Computed values

With PBE, we obtain for AgCuO2 (010) [C2/m] (4.2 Å thick) a surface formation energy of 1.43 J m-2.
With LDA, we obtain for TiNb2Al9 [C2/m] a DOS near EF (about ±0.4 eV) of 0.277 states/eV per atom.
With PBEsol, we obtain for a N_O center (site 2 of 3) in WO3 [P2_1/c] (8.33% N doping) a net spin magnetization integrated over the cell of 1 μ_B.
With PBE+D3(BJ), we obtain for Rb2CdI4 [I4/mmm] an orientationally averaged effective hole mass (harmonic average) of 1.431 m₀.
Calculations on a P_Se center (site 3 of 4) in HfZr2S2Se4 [P3m1] (1 of 16 replaced) with PBE yield a computed HOMO-LUMO energy gap ΔEHL of 0.000 eV.
Calculations on α-quartz GeO2 (0001) [P3_221] (5.8 Å thick) with PBE yield a surface formation energy of 1.53 J m-2.
Calculations on a Te_Br center in SrHBr [P4/nmm] (1 of 16 replaced) with r2SCAN yield a lattice parameter along the a axis of 4.242 angstrom, a c-axis lattice parameter of 7.359 angstrom, an average nearest-neighbor distance at the 9-coordinate dopant site of 3.281 angstrom and a change in cell volume per atom of 1.242 %.
Calculations on an atomically thin sheet of SnSb2Te4 [R-3m] (2 monolayers) with rev-vdW-DF2 yield a cleavage energy of 0.34 J m-2.
With PBE, we obtain for NbMoN2 (11-20) [P-6m2] (4.4 Å thick) a mean NN distance of 2.020 angstrom, a separation of the film's two opposite outermost atomic planes of 2.938 angstrom and a minimum interatomic distance of 1.989 angstrom.
With PBEsol, we obtain for NaSbO2 (001) [C2/c] (6.6 Å thick) an ionization energy of 4.77 eV.
With LDA, we obtain for KHg2 [Imma] (remark: doubtful: it includes the strain energy of another functional's geometry) an E_f of -0.28 eV atom⁻¹. In the lab, it shows a formation enthalpy of -18.5 kcal/mol (orthorhombic, 298 K).
With HSE06@PBE, we obtain for LuF3 [P-3m1] a computed Eg (direct) of 10.21 eV.
Calculations on CdMgW2O8 [P2] with PET-MAD-S 1.6 (machine-learned potential) yield a volume per atom of 11.7 Å³ per atom.
Calculations on Ni2MnGa [I4/mmm] with PBE yield a DOS near EF (about ±0.2 eV) of 0.425 states/eV per atom, an average vF of 4.816 10⁵ m/s, a spin polarization near EF of 9.66 % and a max. atomic spin moment ms of 3.156 μ_B. In the lab, Ni2MnGa (L2_1, Fm-3m) shows an ordered moment of 2.74 μB (for Mn, extrapolated to 0 K by fit, polarised neutron scattering).
Calculations on ZnHgSSe (11-20) [R3m] (6.1 Å thick) with PBEsol yield an EA of 4.37 eV.
With PBE, we obtain for Ti2HfCN2 [Immm] a DOS near EF (about ±0.2 eV) of 0.336 states/eV per atom.
With LDA, we obtain for a N_C center in a sheet of C (doped with 12.5% nitrogen, biaxially strained in-plane by +1.5%) (remark: doubtful) a computed widest gap in the density of states around EF of 0.641 eV.
With LDA, we obtain for a V_Cr⁰ center in a sheet of CrOCl (cell size N_atoms = 24) a net spin magnetization integrated over the cell of 18 μ_B and a max. atomic spin moment ms of 2.519 μ_B.
Calculations on W substituting for Ti in C54 TiSi2 [Fddd] (1 in 12) with PBE yield a lattice parameter along the a axis of 4.792 angstrom, a length of lattice vector b of 8.248 angstrom, a c-axis lattice parameter of 8.553 angstrom, an average nearest-neighbor distance at the 10-coordinate dopant site of 2.685 angstrom and a change in cell volume per atom of -0.501 %.
With PET-OMat-S (machine-learned potential), we obtain for Li2AuP [P63/mmc] an E_f of -0.61 eV atom⁻¹.
With PBE, we obtain for a V_Mg⁰ center in MgAl2 [Cmcm] (cell size N_atoms = 36) a DOS near EF (about ±0.4 eV) of 0.436 states/eV per atom.
With PBE, we obtain for tetragonal rutile VO2 (100) (9.2 Å thick) a net magnetic moment μ of 0.33 μ_B/atom.
With Stillinger-Weber (force field), we obtain for Cd3Hg2S4Se [R3m] an isotropic shear modulus μ (Hill approximation) of 31.91 GPa, a Young's modulus E in the Hill approximation of 81.67 GPa, an elastic modulus C11 of 108.0 GPa, an elastic modulus C12 of 40.53 GPa, an elastic modulus C13 of 37.02 GPa and an elastic modulus C33 of 110.8 GPa.
Calculations on a neutral C interstitial in MoTe2 [P21/m] (24-atom cell, from the pure elements) with MACE-MPA-0 (machine-learned potential) (remark: doubtful: it includes the strain energy of another functional's geometry) yield an E_form of 2.12 eV.
Calculations on GeSiO4 (001) [P2_1] (21.1 Å thick) with PBE+D3(BJ) yield an ionization energy of 8.03 eV.
With revTPSS, we obtain for Cs4TeSe5 [Cm] an orientationally averaged effective hole mass (harmonic average) of 2.402 m₀.
Calculations on a V_Pt⁰ center (site 1 of 3) in ZrPt3Si4 [Pm] (32-atom supercell, referenced to the pure elements) with PBE yield an E_form of 1.35 eV.
With PET-OMat-S (machine-learned potential), we obtain for the (100) surface of CoCu [C2/m] (12.3 Å film) a surface formation energy of 1.63 J m-2.
With PBEsol, we obtain for AlIn3GaP3As2 [Pm] a computed bandgap energy of 0.21 eV.
With r2SCAN+D3(BJ), we obtain for CsCu2I3 [Cmcm] a computed widest gap in the density of states around EF of 2.532 eV and a computed HOMO-LUMO energy gap ΔEHL of 2.532 eV.
With PBEsol, we obtain for a (110)-oriented slab of SrF2 (around 8 angstroms thick, outermost strontium swapped out for lead) an EA of 1.78 eV.
With PBE, we obtain for rock-salt NaF [Fm-3m] a computed bandgap energy of 6.12 eV. Measurements on it find a band gap of 11.5 eV (approximate).